Simulation summary

With r2SCAN meta-GGA, we obtain for Ag2SiTe4Zn (I-42m, tetragonal) (temperature: 300) a lattice thermal conductivity along c at 300 K by the Boltzmann equation in r2SCAN of 1.07 W/(m K).

With r2SCAN meta-GGA, we obtain for Ac2Al5Cd3 (P-4m2, tetragonal) a bulk modulus of 65 GPa.

Calculations on the PdPo (10-11) surface (P63/mmc, hexagonal) with r2SCAN meta-GGA yield a work function of 4.58 eV.

Calculations on CoCs2NaPd3Te6 (R-3m, rhombohedral) with r2SCAN meta-GGA yield a shear modulus of 16 GPa and a Young's modulus of 41 GPa.

With r2SCAN meta-GGA, we obtain for the (010) surface of Ni15O16 (P-1) a surface energy of 1.56 J/m2.

Calculations on F2Ni4O8PV (Cc, monoclinic) with r2SCAN+U yield a density of 4.52 g/cm³ and an energy above competing phases of 37 meV/atom.

With HSE06 hybrid DFT, we obtain for K3CuSn2Si2 (Pmmn) a calculated least direct gap of 1.15 eV and a density of 2.98 g/cm³.

With r2SCAN+rVV10, we obtain for NbTe3I (C2/c) a density of 5.96 g/cm³, an energy above competing phases of 37 meV/atom and a cohesive energy of 3.55 eV/atom.

Calculations on BBe2LiO4 (I-42m, tetragonal) (temperature: 300) with Boltzmann equation in PET-MAD, on a structure that the potential relaxed and DFT didn't yield a mean lattice thermal conductivity at 300 K by the Boltzmann equation in a learned potential of 90.92 W/(m K), a lattice thermal conductivity in its best direction at 300 K by the Boltzmann equation in a learned potential of 92.05 W/(m K), a lattice thermal conductivity in its worst direction at 300 K by the Boltzmann equation in a learned potential of 90.36 W/(m K), a ratio of the best direction's lattice thermal conductivity to the worst's at 300 K by the Boltzmann equation in a learned potential of 1.02, a mean lattice thermal conductivity with one isotope of each element at 300 K by the Boltzmann equation in a learned potential of 95.90 W/(m K) and a mean width of the phonons, as a share of their frequency, at 300 K by the Boltzmann equation in a learned potential of 0.29 %.

With r2SCAN+rVV10, we obtain for NdO3Sr2 (Immm, orthorhombic) (remark: 4f moments left out) a magnetic moment of 0.00 μB/atom.

Calculations on Ga6S4Se4Te (Pmmn, orthorhombic) with DD-RSH-CAM with spin-orbit coupling yield a calculated excess of the least direct gap over the band gap by DD-RSH-CAM of 0.15 eV.

With DFT (PBEsol), we obtain for the (01-14) surface of Ti4TaB4N3 (P-3m1) a work function of 3.75 eV.

Calculations on InN2Y (R-3m, rhombohedral) (carriers: electrons) with full matrix elements in PBEsol, on HSE06's bands yield an electron mobility from full matrix elements of 960 cm²/(V s).

Calculations on KO2V (R-3m, rhombohedral) (temperature: 300) with Boltzmann equation in PET-OMat, on a structure that the potential relaxed and DFT didn't yield a share of the lattice thermal conductivity that is tunnelling between modes at 300 K by the Boltzmann equation in a learned potential of 6.17 %, a share of the heat-carrying phonons' scattering that is by four-phonon collisions at 300 K by the Boltzmann equation in a learned potential of 7.1 %, a free path beyond which half of the heat is carried at 300 K by the Boltzmann equation in a learned potential of 5.6 nm, a lattice thermal conductivity along a at 300 K by the Boltzmann equation in a learned potential of 5.93 W/(m K), a lattice thermal conductivity along b at 300 K by the Boltzmann equation in a learned potential of 5.93 W/(m K) and a lattice thermal conductivity along c at 300 K by the Boltzmann equation in a learned potential of 4.69 W/(m K).

With r2SCAN+rVV10, we obtain for In3SbSe2 (I4/mmm, tetragonal) a magnetic moment of 0.00 μB/atom.

Calculations on As2Cr2Fe2O9 (Pbam, orthorhombic) with r2SCAN+U yield a bulk modulus of 98 GPa.

With r2SCAN+rVV10, we obtain for the wurtzite MgTe (11-20) surface a surface energy of 0.44 J/m2.

Calculations on Al6Ni5O14 (Pmma, orthorhombic) with r2SCAN meta-GGA yield a bulk modulus of 208 GPa.

Calculations on Tb4CoFeAlCrO12 (P-1) (temperature: 300) with r2SCAN+rVV10 (remark: without scattering by spins) yield a lattice thermal conductivity in its best direction at 300 K by the Boltzmann equation in r2SCAN of 8.29 W/(m K), a mean lattice thermal conductivity with one isotope of each element at 300 K by the Boltzmann equation in r2SCAN of 7.90 W/(m K), a lattice thermal conductivity along a at 300 K by the Boltzmann equation in r2SCAN of 7.96 W/(m K), a lattice thermal conductivity along b at 300 K by the Boltzmann equation in r2SCAN of 7.53 W/(m K) and a lattice thermal conductivity along c at 300 K by the Boltzmann equation in r2SCAN of 8.20 W/(m K).

With r2SCAN+rVV10, we obtain for KNaNb2Se4 (P-3m1) a density of 5.49 g/cm³, an energy above competing phases of 14 meV/atom and a cohesive energy of 4.49 eV/atom.

With r2SCAN meta-GGA, we obtain for BeTe (F-43m, cubic) (temperature: 300) a lattice thermal conductivity in its best direction at 300 K by the Boltzmann equation in r2SCAN of 77.73 W/(m K), a mean lattice thermal conductivity with one isotope of each element at 300 K by the Boltzmann equation in r2SCAN of 153.93 W/(m K), a share of the heat-carrying phonons' scattering that is by four-phonon collisions at 300 K by the Boltzmann equation in r2SCAN of 10.1 %, a free path beyond which half of the heat is carried at 300 K by the Boltzmann equation in r2SCAN of 163.4 nm, a lattice thermal conductivity along a at 300 K by the Boltzmann equation in r2SCAN of 77.73 W/(m K) and a lattice thermal conductivity along b at 300 K by the Boltzmann equation in r2SCAN of 77.73 W/(m K).

Calculations on AlBi2CaLi (P3m1, trigonal) with HSE06 hybrid DFT yield a volume of 28.1 Å³/atom.

With DFT (PBEsol), we obtain for Hf4InGaC2 (P-6m2) a bulk modulus of 145 GPa.

With HSE06 hybrid DFT, we obtain for Ba8Bi3C6H6Te3I4F15 (P3) a calculated least direct gap of 1.79 eV.

With r2SCAN meta-GGA, we obtain for Ag2InBTe4 (I-4) a bulk modulus of 50 GPa.

Calculations on Mo2P (P21/m, monoclinic) with r2SCAN meta-GGA yield a root-mean-square Fermi velocity of 4.00 10⁵ m/s, a plasma frequency along a of 3.56 eV, a plasma frequency along b of 4.86 eV and a plasma frequency along c of 2.62 eV.

Calculations on Cr2NiO6Pt (R3, rhombohedral) with r2SCAN+U yield a formation energy of -1.63 eV/atom.

Calculations on BaCo2Mn2O8 (C2/m) with r2SCAN+U yield a magnetic moment of 0.00 μB/atom.

Calculations on the Au2GaInTe4 (010) surface (I222, orthorhombic) with r2SCAN meta-GGA yield a surface energy of 0.07 J/m2.

Calculations on wurtz-stannite CdGeLi2O4 with G0W0@r2SCAN yield an electrons' onset of fast impact ionisation by G0W0 of 11.9 eV, a calculated band gap by G0W0, as the ionisation rates use it of 5.06 eV and a lifetime of electrons 15 eV above the conduction bottom by G0W0 of 3.19 fs.

Calculations on Ca2CoH6 (Fm-3m) with r2SCAN, for the best-conducting or the mean polarisation (remark: above a zero of ε1 at 0.37 eV that is too damped to count) yield an energy of the lowest plasmon for the best-conducting or the mean polarisation of 1.50 eV.

With r2SCAN meta-GGA, we obtain for La3NiP3Rh2 (P63/mmc, hexagonal) a density of 7.08 g/cm³, an energy above competing phases of 12 meV/atom, a cohesive energy of 5.51 eV/atom and a states at Fermi level of 0.37 per eV per atom.